SiO2/Si3N4 stack, added Se atom (bonded to 1 N at 1.93 Å and 2 Si at 2.34 to 2.72 Å; 5.3 Å into the amorphous Si3N4 from the interface) at an N dangling bond (backed by two Si) with Se in place of the N (charge +2; 5.3 Å into the amorphous Si3N4 from the interface) in a stack by HSE06 ΔSCF (remark: atoms' shifts narrowly missed their lab check; one small model of the interface) → Se 3d core-level shift vs. H2Se gas (solid BE from the a-Si3N4 VBM, gas BE from the vacuum level) -6.76 eV